1. baddeleyite (zirconium(IV) oxide), Si substituting for Zr paired with Si substituting for Zr (Si_{Zr}–Si_{Zr}): HSE06 (remark: a level of Si_Zr–Si_Zr may be missing) metastable (0/-1) charge transition level below the CBM 0.15 eV